Calculated properties

[r²SCAN with half a core hole] amorphous InGaZnO4 quenched at 3 K/ps, O atom (neighbours Ga at 1.89 Å (which has 5 O), In at 2.17 Å (6 O), In at 2.24 Å (6 O), In at 2.36 Å (6 O)), no defects, quench #4, broadening = 1 eV, energy calibrated to expt. ZnO peak (remark: not checked against measurements; a learned potential made the glass): O K-edge XANES peak height (absolute cross section, peak 1 of 2) = 1.02 Mb, O K-edge XAS peak cross-section (peak 2 of 2) = 1.17 Mb